{"compound": "In4GaSb2As3", "space_group": "Cm, #8", "method": "LDA", "remark": "doubtful: it includes the strain energy of another functional's geometry", "formation energy [eV per atom]": -0.18}
{"compound": "Sc2GeO2", "space_group": "I4/mmm", "method": "MACE-MPA-0 (machine-learned potential)", "formation energy [eV per atom]": -2.51}
{"compound": "Cu4Zn2SiGeS8", "space_group": "Amm2, #38", "method": "r²SCAN", "formation energy [eV per atom]": -0.63}
{"compound": "ordered Sr1.5Ca1.5Zn", "space_group": "Pmma, #51", "method": "r²SCAN", "formation energy [eV per atom]": -0.09}
{"compound": "titanium(II) telluride (TiTe)", "space_group": "P-6m2, #187", "method": "r²SCAN", "formation energy [eV per atom]": -0.72}
{"compound": "SnZr3S4Se4", "space_group": "P3m1, #156", "method": "LDA", "remark": "doubtful: it includes the strain energy of another functional's geometry", "formation energy [eV per atom]": -1.20}
{"compound": "Pd2CuGe", "space_group": "Fm-3m, #225", "method": "BEEF-vdW", "formation energy [eV per atom]": -0.29}
{"compound": "MgScPt4Ga2", "space_group": "Amm2, #38", "method": "GGA-PBEsol", "formation energy [eV per atom]": -0.85}